First-principles data

* RbGdTe4 in P4/nbm, tetragonal, (1 0 0) surface plane, film thickness 10.1 Å: GGA-PBEsol maximum site-projected spin moment 6.988 μB
* NaFeO2 in Pc, monoclinic: optB88-vdW maximum site-projected spin moment 3.580 μB [observed: NaFeO2 (β, Pna21): ordered moment = 4.2 μB (for Fe, 290 K)]
* H2V2O5 in C2/m, monoclinic: MS0 maximum site-projected spin moment 1.025 μB
* Ga14PbAl10N25 in P1: TASK maximum site-projected spin moment 0.188 μB
* K2MnCl4Br2 in I4/mmm, tetragonal: WC maximum site-projected spin moment 2.819 μB
* TlMnAsI6 in P312, trigonal, (11-20) surface plane, film thickness 3.7 Å: HSE06 maximum site-projected spin moment 4.478 μB
* Mn2Cr3FeO8 in R-3m: TASK maximum site-projected spin moment 4.468 μB
* NaAgMnTe2 in P3m1, trigonal: TASK (remark: not the ground state) maximum site-projected spin moment 4.538 μB
* LiCa2AgCl6 in R3, neutral Ca vacancy (site 2 of 2), 30-atom cell: LDA maximum site-projected spin moment 0.000 μB
* CsSnGaF6 in P1, triclinic, neutral F vacancy (site 2 of 6), 27-atom supercell: HSE06 (remark: doubtful: differences from other cells or methods may come from unequal k-meshes, smearings or other settings) maximum site-projected spin moment 0.195 μB
* RbCrSe2 in P-3m1, trigonal, (11-20) surface plane, film thickness 7.6 Å: HSE06 maximum site-projected spin moment 3.284 μB
* BaEu2NiO5 in Immm, orthorhombic: HSE06 maximum site-projected spin moment 5.975 μB
* VGaF6 in P-1, triclinic: HSE06 maximum site-projected spin moment 1.870 μB
* SrNi2ZnF8 in Cmmm, orthorhombic, (1 0 0) surface plane, film thickness 10.2 Å: HSEsol maximum site-projected spin moment 1.799 μB
* Rb2ThPbS4 in P2/m, monoclinic, neutral Pb antisite on the Th site, 32-atom supercell: HSE06 maximum site-projected spin moment 0.262 μB
* calcite-type FeBO3, neutral O vacancy, 40-atom supercell: GGA-PBEsol (remark: doubtful: the result may have an error that comes from the set-up or the analysis) maximum site-projected spin moment 3.546 μB